Cs2SrMnI4Br2 in I4/mmm was studied in r²SCAN, where its total magnetic moment per atom equals 0.50 μ_B/atom. tetragonal TiAuAl in I4mm, no. 107 was studied in PBEsol, where its density of states within about 0.2 eV of the Fermi energy equals 0.549 states/eV per atom, its Fermi velocity averaged over the Fermi surface equals 3.964 10⁵ m/s, its Hill shear modulus equals 61.43 GPa, its modulus of elasticity (Hill average) equals 161.0 GPa, its elastic stiffness coefficient c$_{11}$ equals 199.3 GPa and its elastic stiffness coefficient c$_{12}$ equals 102.0 GPa.